Computed values

Crystal & Symmetry & Case & Functional & Remark & Largest spin moment on one atom [μB] \\
\hline
orthorhombic CdMn$_2$O$_5$ & Cmcm & - & r²SCAN & - & 3.040 \\
Ba2RuTaO6 & P4/mmm & - & HSE & - & 0.650 \\
rhombohedral Mn$_6$NbO$_{12}$ & R$\bar{3}$ & - & r²SCAN & - & 3.770 \\
tetragonal NaO$_2$SV & P4/mmm & keeping the NaTaO$_2$S lattice & GGA-PBE & - & 0.000 \\
cubic As$_{17}$Co$_6$La$_6$ & I$\bar{4}$3m & - & GGA-PBE & - & 0.000 \\
KCoMnO4 & Pmmn & - & PBE+U & - & 3.170 \\
Fe2HF & P-4m2 & at 6 GPa & GGA-PBE & doubtful & 2.698 \\
orthorhombic C$_2$Ni$_3$Ta$_6$V$_3$ & Imm2 & - & GGA-PBE & - & 0.000 \\